Computed values

## double perovskite Cs2NaScF6
r2SCAN results
B: 41 GPa
modulus of rigidity: 22 GPa
tensile modulus: 55 GPa

## tetragonal Th2ZrH6 in I4/mmm
r²SCAN+rVV10 results
enthalpy of formation: -0.6 eV/atom